Calculated properties

| compound | system | theory | remark | total binding energy of the two co-adsorbed molecules before reaction (negative if bound) [eV] | reaction energy ΔE = E(separated products) − E(separated reactants) [eV] | reaction energy to the adsorbed products, referenced to the separated reactants, excluding desorption [eV] | energy required to desorb both product molecules into the gas phase [eV] |
|---|---|---|---|---|---|---|---|
| SiO2(101) (α-cristobalite) with a trimethylsilyl (TMS) coverage of 2.4 nm⁻², bound through O, and an OH coverage of 2.4 nm⁻² | etch step (*O)Si(CH3)3 + HF(g) + H2O(g) → (*O)SiF(CH3)2 + CH4(g) + H2O(g) (HF replacing CH3, with H2O as the proton's relay), 1.63 nm^2 surface supercell | ωB97M-V//r2SCAN+rVV10 with a CCSD(T) cluster correction | not checked against measurements | -1.30 | -1.90 | -2.33 | 0.44 |